rhombohedral Li₄Zn₃S₅ (R3m, no. 160) | r²SCAN | density 2.98 g/cm³ | energy above competing phases 30 meV/atom | cohesive energy 3.34 eV/atom
monoclinic Hf₂ZrNi₂ (C2/m, no. 12) | r²SCAN | density 10.65 g/cm³ | energy above competing phases 42 meV/atom | cohesive energy 5.90 eV/atom | states at Fermi level 0.81 per eV per atom
rhombohedral Zr₃TlP₂S₂ (R3̄m, no. 166) | r²SCAN | density 5.88 g/cm³ | energy above competing phases 33 meV/atom | cohesive energy 5.42 eV/atom | states at Fermi level 0.53 per eV per atom
InGaSbAs (P3m1) | r2SCAN+rVV10 | density 5.59 g/cm³ | energy above competing phases 44 meV/atom | cohesive energy 3.16 eV/atom
trigonal Li₂Sr₂Sn₂Te₅ (P3̄m1, no. 164) | r2SCAN+rVV10 | density 5.12 g/cm³ | energy above competing phases 29 meV/atom | cohesive energy 3.55 eV/atom
orthorhombic MoGeSi (Cmcm, no. 63) | r²SCAN | density 7.67 g/cm³ | energy above competing phases 60 meV/atom | cohesive energy 4.97 eV/atom | states at Fermi level 0.07 per eV per atom
Sm6WO12 (R-3) | r²SCAN | density 7.70 g/cm³
orthorhombic InGa₃N₄ (Pmc2₁, no. 26) | r²SCAN | density 6.38 g/cm³ | energy above competing phases 30 meV/atom | cohesive energy 4.22 eV/atom
cubic VMoTc₂ (Fm3̄m, no. 225) | r²SCAN | density 9.91 g/cm³ | energy above competing phases 31 meV/atom | cohesive energy 5.90 eV/atom | states at Fermi level 0.80 per eV per atom
Pt4Cu3Sb (I4/mmm) | r²SCAN | density 15.64 g/cm³ | energy above competing phases 24 meV/atom | cohesive energy 4.83 eV/atom | states at Fermi level 0.31 per eV per atom
monoclinic K₂SmP₂S₇ (C2, no. 5) | r2SCAN+rVV10 | density 2.74 g/cm³ | energy above competing phases -5 meV/atom
orthorhombic Cr₂GeC (chromium germanium carbide) (Pmmn, no. 59) | r²SCAN | density 6.54 g/cm³ | energy above competing phases 122 meV/atom | cohesive energy 4.54 eV/atom | states at Fermi level 0.61 per eV per atom; vs experimental value: Cr2GeC (P63/mmc): density = 6.88 g/cm³ (theoretical density from lattice parameters)